DFT results

| Crystal | Symmetry | System | Theory | Remark | Result |
|---|---|---|---|---|---|
| pristine W(110) | - | ordered monolayer of the carboxylic acid C12H22O2 (R-COOH → RCOO* + ½ H2, R = undec-10-enyl), Γ = 3.54 molecules nm⁻², 1/cell | BEEF-vdW on rev-vdW-DF2 geometries | this kind of calculation missed its lab check; such changes were mostly too negative; a carboxylate has bent over, and binds through its carbon too | work function shift ΔΦ on coating -0.78 eV |
| amorphous In-Ga oxide (In:Ga = 1:5) | - | hydroxyl's O at an O vacancy holding two H (charge +2) | r2SCAN ΔSCF | a learned potential made the glass; without the cell's charged background, about 0.2 eV higher per unit of positive charge; some sites include a lasting rearrangement of the glass | O 1s ⟨ΔE$_b$⟩ over 9 sites (zero at the mean O binding energy of the film without defects) 1.47 eV; E$_b$(O 1s, lowest of 9 sites) − E$_b$(O 1s, defect-free film mean) 0.77 eV; O 1s core-level binding energy shift relative to the O average in the defect-free film (maximum over 9 sites) 2.06 eV |
| reaction Ti(C6H6)2(g) + Si2H6(g) → TiSi2(s) + C6H6(g) + 3 C2H2(g) + 3 H2(g) | - | - | ωB97M-V with measured sublimation enthalpies and rev-vdW-DF2's formation energy of the solid | this method missed its lab check | heat of reaction at 298 K (ΔH) 3.51 eV |
| bimolecular oxidative-addition reaction between NiCl$_2$(g) and N$_2$H$_4$(g) producing Ni(NH$_2$)$_2$Cl$_2$(g) | - | - | PW6B95-D3(BJ)//ωB97X-D3(BJ) (ωB97X-V for some structures) | the same calculation in ωB97M-V missed its lab check on activation energies; spin-contaminated; part of the path wasn't followed, so the barrier may be higher | 298 K enthalpy of the transition structure on the singlet PES relative to infinitely separated reactants 130.6 kJ/mol |
| amorphous In2O3 | - | one H2 molecule, at one cell's bottleneck, in a ring of 4 In and 4 O atoms, centred 1.81 Å from the nearest atom of the undisturbed glass, closest contact H to O 1.89 Å, at the transition state | r2SCAN+rVV10 | a learned potential made the glass; bonds of the glass change; for the intact gas, which may also react with the glass | rigid-host harmonic ω$_{max}$ of the guest 4080 cm^-1; ω$_{harm}$ of the guest (2nd highest mode, fixed host) 1000 cm^-1; 3rd highest harmonic normal-mode frequency of the gas species with the glass network fixed 870 cm^-1; 4th highest harmonic normal-mode frequency of the gas species with the glass network fixed 750 cm^-1; 5th highest harmonic normal-mode frequency of the gas species with the glass network fixed 520 cm^-1 |
| Pd$_2$Si (palladium silicide) | P$\bar{6}$2m | $\mathrm{Zr_{Si}}$, lowest-energy inequivalent site, rich limits bounded by the elemental phases or spontaneous vacancy formation, competing compounds not considered | optB86b-vdW on r2SCAN geometries | not checked against measurements | solution energy of Zr under Pd-rich conditions, relative to bulk Zr -1.52 eV; solution energy of Zr under Si-rich conditions, relative to bulk Zr 0.50 eV |
| cation-codoped polar orthorhombic Hf$_{0.5}$Zr$_{0.5}$O$_2$ containing Y (6.25% of cation sites) and W (3.12% of cation sites) | - | σ = 0, Zr$_{15}$Hf$_{14}$Y$_2$WO$_{64}$ SQS (one configuration), monodomain, direction 1 = longest axis, direction 3 = +P defined from the fluorite structure | DFT-PBEsol | not checked against measurements | C$_{44}$ 83 GPa; C$_{55}$ 83 GPa; C$_{66}$ 120 GPa |
| bare NiSi(010), in the setting Pnma, whose b is the shortest axis | - | C atom (in C3H10NSi; bonded to 3 H and Si; one of 3 alike) of reacted SiMe3(NHSiMe3) (split into C3H9Si (on Si) and C3H10NSi (on Si)), coverage 0.44 per nm² | RPBE ΔSCF on r2SCAN+rVV10 geometries | not checked against measurements; the thin slab distorts; the surface is metastable, as it has a lower form; other products may be lower; a charge-transfer final state, so the main line may lie higher | core-level C 1s binding-energy shift (relative to C bonded to 3 H and Si in gaseous SiMe3(NHSiMe3), after adding the adsorbate-free surface's work function) -0.63 eV |
| amorphous InGaZnO_x (In/Ga/Zn molar ratio 2/3/1) | - | 15 O atoms (those within 4 Å of the defect) at an O vacancy holding two H (charge 0; as two H on metals; the missing O was bonded to 1 In and 2 Ga; nearest metals Ga at 2.0 Å, In at 2.1 Å, Ga at 2.5 Å, In at 3.0 Å and Ga at 3.4 Å) | DFT (r2SCAN) | not checked against measurements; a learned potential made the glass | average initial-state O 1s core-level binding energy shift relative to the same atoms in the defect-free structure -0.01 eV |
| HfZrO$_4$ (HZO) | Pc | $\mathrm{V_{Hf}}$–$\mathrm{W_{Hf}}$ complex, polar orthorhombic phase, Hf and Zr in alternate (001) planes, charge -3, spin 1/2, about C1 symmetry, nucleus: Zr with 7 O at 2.03 to 2.26 Å, 3.42 Å from the atom with the most spin | PBEsol on HSE06 geometries | hardly checked against measurements for such a metal; the isotropic part is numerically unsure by about 3 MHz; the isotropic part lacks core polarization | ⁹¹Zr isotropic hyperfine coupling constant -6.52 MHz |
| AlN(10-10), with one OH on each top Al and one H on each top N, after replacing 2.2 OH per nm² by Br | - | 0.93 nm² cell | HSE06//r2SCAN+rVV10 | the starting surface has a lower form | ΔE$_{vac}$ vs. the unmodified surface (referenced to the potential deep in the slab) 0.65 eV |
| Ta(CH$_3$O)$_4$* decomposition to Ta(CH$_3$O)$_3$* and CH$_3$O* over the N-terminated (10$\bar{1}$1) facet of epsilon-TaN | - | - | rev-vdW-DF2 | this method puts whole depositions too far uphill | ΔE$_r$ (each adsorbed species calculated separately) -0.25 eV |